DFT results

formula & space group & system & theory & remark & result \\
\hline
full-Heusler MnNi2Ge & - & +3% strain applied along the [001] axis & optB88-vdW & - & net magnetic moment 0.93 μB per atom \\
cubic perovskite barium metatitanate & - & +3% strain applied along the [111] axis & LDA & - & energy relative to the unstrained cell 10.40 meV/atom; uniaxial stress, positive in tension 9.202 GPa \\
Hf3ZrSe8 & P2/m & - & PET-MAD-S 1.6+D3(BJ) (machine-learned potential) & - & energy relative to the C2/m order 0.147 meV/atom \\
Pb4Zn2SeTe5 & Pm & - & HSE06@PBE & - & calculated band gap 0.94 eV \\
Sn2GePb & Pmm2 & +1.2% shear, axes [010] and [001] & PBEsol & - & density of states within about 0.2 eV of the Fermi level 0.147 states/eV per atom; energy relative to the unstrained cell 0.399 meV/atom; shear stress 0.315 GPa \\
TiTaAlC & P-3m1 & (0001) in-plane biaxial strain of -3% & PBEsol & - & volume 13.3 Å³ per atom \\
Cd2HgS2Se & Imm2 & - & PBE & without LO-TO splitting & highest zone-center phonon frequency 263 cm⁻¹ \\
MgS (magnesium monosulfide) & P6_3mc & (0001) in-plane biaxial strain of +1.5% & HSE06@PBE & - & calculated band gap 4.28 eV \\